DFT results

An O atom (bonded to 1 Ga and 3 Zn; 2.75 Å from the defect) at interstitial H (charge -1; as H on metal; nearest metals Zn at 1.8 Å, In at 2.0 Å, Zn at 2.1 Å, Ga at 3.1 Å and Ga at 3.4 Å) in amorphous InGaZnO4 cooled from the melt at 3 K/ps was studied in HSE06 on r2SCAN geometries (remark: such values missed their lab check; a learned potential made the glass; usually not the lowest form at this charge; includes a lasting rearrangement of the glass), where its quadrupole coupling C_Q of ¹⁷O equals 2.80 MHz.
Within r²SCAN, an O atom (bonded to 1 In, 1 Ga and 1 Zn at 1.82 to 2.05 Å) in amorphous oxide with a metal composition of In:Ga:Zn = 1:1:2 (defect-free, quenched sample 6) (remark: such values missed their lab check; a learned potential made the glass; the sign means little, as η is near 1) is found to have a quadrupole coupling C_Q of ¹⁷O of 4.85 MHz and a field-gradient asymmetry η of 0.94.
Within HSE06 on r2SCAN geometries, an O atom (bonded to 4 In at 2.17 to 2.23 Å) in In-Zn-O in the amorphous phase (In:Zn at. ratio 2:1) (defect-free, quenched sample 1) (remark: such values missed their lab check; a learned potential made the glass) is found to have a quadrupole coupling C_Q of ¹⁷O of -2.07 MHz.
Within LAK on r2SCAN geometries, an O atom (bonded to 1 In, 1 Ga and 1 Zn; to 1 In, 1 Ga and 2 Zn without the defect; 3.69 Å from the defect) at interstitial H (charge -1; as a hydroxyl; nearest metals Zn at 2.3 Å, Zn at 2.4 Å, In at 2.7 Å, In at 2.7 Å and In at 3.1 Å) in amorphous oxide with a metal composition of In:Ga:Zn = 5:1:6 (remark: such values missed their lab check; a learned potential made the glass; metals trap two of the electrons, and in HSE06 such forms are almost never as stable as charge +1; includes a lasting rearrangement of the glass) is found to have a quadrupole coupling C_Q of ¹⁷O of 3.30 MHz.
Within LAK on r2SCAN geometries, an O atom (bonded to 1 In, 1 Ga and 1 Zn; 3.68 Å from the defect) at an O vacancy holding two H (charge 0; as two H on metals; the missing O was bonded to 2 In and 2 Ga; nearest metals Ga at 1.7 Å, Ga at 2.2 Å, In at 2.4 Å, In at 2.4 Å and Zn at 3.6 Å) in amorphous In-Ga-Zn oxide (In:Ga:Zn = 4:2:3) (remark: such values missed their lab check; a learned potential made the glass) is found to have a quadrupole coupling C_Q of ¹⁷O of 5.18 MHz.
An O atom (neighbours Zn at 1.95 Å (which has 5 O), In at 2.02 Å (5 O), In at 2.34 Å (6 O); 1.89 Å from the defect) at an O vacancy (charge +2; the missing O was bonded to 3 In and 1 Ga; nearest metals In at 2.1 Å, In at 2.5 Å, In at 2.5 Å, Ga at 2.8 Å and Ga at 3.7 Å) in amorphous oxide with a metal composition of In:Ga:Zn = 3:2:1 was studied in r²SCAN (remark: such values missed their lab check; a learned potential made the glass), where its quadrupole coupling C_Q of ¹⁷O equals 5.48 MHz and its field-gradient asymmetry η equals 0.20.
An O atom (bonded to 3 In and 1 Ga at 1.83 to 2.55 Å) in In-Ga-O in the amorphous phase (In:Ga at. ratio 3:1) (defect-free, quenched sample 1) was studied in r²SCAN (remark: such values missed their lab check; a learned potential made the glass), where its quadrupole coupling C_Q of ¹⁷O equals 2.08 MHz and its field-gradient asymmetry η equals 0.64.
An O atom (bonded to 3 Ga; 3.04 Å from the defect) at an O vacancy (charge 0; the missing O was bonded to 1 In and 1 Ga; nearest metals Ga at 1.6 Å, In at 1.7 Å, Ga at 2.8 Å, Zn at 3.0 Å and Ga at 3.7 Å) in amorphous oxide with a metal composition of In:Ga:Zn = 1:4:1 was studied in r²SCAN (remark: such values missed their lab check; a learned potential made the glass), where its quadrupole coupling C_Q of ¹⁷O equals -3.81 MHz and its field-gradient asymmetry η equals 0.86.
An O atom (bonded to 4 In; 3.87 Å from the defect) at interstitial H (charge -1; as a hydroxyl; nearest metals In at 2.9 Å, In at 2.9 Å, In at 2.9 Å, In at 3.0 Å and In at 3.0 Å) in amorphous In2O3 was studied in r²SCAN (remark: such values missed their lab check; a learned potential made the glass; it may ionize in a larger cell; metals trap two of the electrons, and in HSE06 such forms are almost never as stable as charge +1; includes a lasting rearrangement of the glass), where its quadrupole coupling C_Q of ¹⁷O equals 1.40 MHz and its field-gradient asymmetry η equals 0.75.
Within r²SCAN, an O atom (bonded to 1 In and 2 Zn; 1.86 Å from the defect) at interstitial H (charge -1; as a hydroxyl; nearest metals Zn at 2.4 Å, Zn at 2.4 Å, Zn at 2.6 Å, In at 2.6 Å and In at 2.7 Å) in amorphous In-Ga-Zn oxide (In:Ga:Zn = 3:1:2) (remark: such values missed their lab check; a learned potential made the glass; it may ionize in a larger cell; metals trap two of the electrons, and in HSE06 such forms are almost never as stable as charge +1) is found to have a quadrupole coupling C_Q of ¹⁷O of 4.32 MHz and a field-gradient asymmetry η of 0.55.
An O atom (bonded to 1 In, 1 Ga and 2 Zn; to 1 Ga and 2 Zn without the defect; 3.29 Å from the defect) at an O vacancy (charge 0; the missing O was bonded to 1 In, 1 Ga and 1 Zn; nearest metals Ga at 1.4 Å, Zn at 1.5 Å, In at 2.8 Å, Ga at 3.3 Å and Zn at 3.5 Å) in amorphous oxide with a metal composition of In:Ga:Zn = 1:1:4 was studied in r²SCAN (remark: such values missed their lab check; a learned potential made the glass), where its quadrupole coupling C_Q of ¹⁷O equals -3.13 MHz and its field-gradient asymmetry η equals 0.53.
Within LAK on r2SCAN geometries, an O atom (bonded to 2 In and 2 Zn; 3.42 Å from the defect) at an O vacancy holding one H (charge -1; as H on metal; the missing O was bonded to 1 In and 3 Zn; nearest metals Zn at 1.5 Å, Zn at 2.0 Å, Zn at 2.1 Å, In at 2.1 Å and In at 3.5 Å) in amorphous In-Zn oxide (In:Zn = 1:3) (remark: such values missed their lab check; a learned potential made the glass; it may ionize in a larger cell; metals trap two of the electrons, and in HSE06 such forms are almost never as stable as charge +1) is found to have a quadrupole coupling C_Q of ¹⁷O of 1.57 MHz.